1. MgCu4Sn (F-43m), holes: r²SCAN + SOC (remark: The undoped crystal's own electrons and holes change the coefficient by 10 μV/K or more up to 10²¹ per cm³ at 300 K, up to 10²¹ at 600 K and up to 10²¹ at 900 K, and the second set's often at heavier doping and lower temperature too. Those values hang on the overlap, and on giving electrons and holes the same relaxation time. r2SCAN can close a real gap. HSE06 gives these bands no gap) Seebeck coefficient at 900 K (doping 1e+18 per cm³) 17 μV/K, Seebeck coefficient at 900 K (doping 1e+19 per cm³) 17 μV/K, Seebeck coefficient at 900 K (doping 1e+20 per cm³) 18 μV/K, Seebeck coefficient at 900 K (doping 1e+21 per cm³) 23 μV/K